DFT-r2SCAN run on Mo₃NbTa₄ in Pmmm, orthorhombic finished: absorption of a small sphere in water (400 to 700 nm) = 13 μm²/μm³, absorption of a small sphere in water (700 to 1350 nm) = 4.3 μm²/μm³
r2SCAN+rVV10 run on NpRb₃Te₈Y₃ in R3̄m, rhombohedral finished: electrons per atom (filled shells, Te 5s) = 1.7, band centre from the valence band top (filled shells, Te 5s) = -9.97 eV, electrons per atom (filled shells, Te 5p) = 4.7, band centre from the valence band top (filled shells, Te 5p) = -1.57 eV
DFT-r2SCAN run on Ag₄Au₄Sn in I4/mmm, tetragonal finished: permittivity at 633 nm (ε1) = -17, permittivity at 633 nm (ε2) = 9.2
DFT-r2SCAN run on BaF₈TiTl₂ in P2/m, monoclinic finished: calculated least direct gap with spin-orbit coupling = 3.18 eV